Computed values

(0 0 1) SmTiGe surface (I4/mmm) / r²SCAN / E_vac − EF 2.31 eV
(0001) Y2MnRu3 surface (P63/mmc) / r²SCAN / E_vac − EF 2.66 eV
CsNa2FeO3 (Cmcm) / r2SCAN+U / volume 15.9 Å^3/atom
Zr4Ti3 (P63/m) / r²SCAN / ΔEf 0.05 eV/atom